According to r2SCAN, the (110) cubic Er3 Ni6 Si2 surface (space group Im3̄m) has a ΔE_H* (r2SCAN) of -1.418 eV, an energy of adsorption of CO (r²SCAN meta-GGA) of -2.53 eV and a ΔE(H*) − ΔE(CO*) computed with r2SCAN of 1.11 eV.
According to r2SCAN+rVV10, the (001) surface of Sr3Ga2O6 (space group I4/mmm) has an EA (semi-local DFT) of 2.39 eV and a semilocal ionization energy of 4.28 eV.
At the r2SCAN level, orthorhombic Al2 Ce1 Cu3 (space group Cmmm) shows a computed bandgap of 0.0 eV. Experiment gives Al2 Ce1 Cu3 (phase not stated) a band gap of 0 eV (a metal, no gap).
At the the study of doping limits (r2SCAN, against HSE06's band edges) level, monoclinic Ba2 Bi2 O5 (space group P2₁/c) shows an n-type doping limit below the CBM of 0.25 eV and a VBM-referenced Fermi energy at the hole-doping limit of 0.85 eV.
At the G₀W₀@r2SCAN level, orthorhombic ordered Ga₀.₅Al₀.₅N (space group Pna2₁) shows a computed electronic energy gap Eg in the G0W0 approximation of 4.94 eV.
At the HSE06 level, orthorhombic Cr3 Li1 O8 (space group Pnnm) shows a volume of 12 Å3/atom.
According to r2SCAN+rVV10, the (100) orthorhombic bismuthyl nitrate surface (space group Aem2) has a VBM depth below vacuum of 8.5 eV.
At the r2SCAN+rVV10 level, Li2BaTa2O7 (space group I4/mmm) shows a magnetization M of 0.0 μ_B/atom.
According to r2SCAN+rVV10, the (40-47) surface of Rb3K3Zn4Sn3Se13 (space group R3m) (remark: may be polar) has a γ_surf of 0.3 J/m^2.
At the r2SCAN level, the (100) orthorhombic cerium(III) vanadium(III) oxide surface shows a γ_surf of 1.4 J/m^2.
At the RPBE level, the (101̄2) trigonal C3 Nb2 Ti1 surface (space group P3̄m1) (slab: large) shows a DFT-RPBE adsorption energy E_ads of H of 0.14 eV.
According to PBEsol, the (10-11) surface of PdAg6 (space group R-3m) has a γ_surf of 1.2 J/m^2.
At the r2SCAN level, Ta3W5 (space group Im-3m) shows a shear modulus of elasticity of 103 GPa and a Young's modulus E of 274 GPa.
According to r2SCAN+U, the (201) orthorhombic F6 Mn2 Sr1 surface (space group Pnma) has a γ_surf of 0.6 J/m^2.
According to r2SCAN, orthorhombic Be1 Ga1 Ta1 (space group Imma) has a D_calc of 10.89 g/cm³, a ΔE vs. competing phases of 7 meV atom⁻¹, an energy of cohesion of 5.21 eV/atom and a N(EF) of 0.05 per eV per atom.
At the r2SCAN level, the (101) surface of Cu2ZnSiTeSe3 (space group P1) shows a γ_surf of 0.4 J/m^2.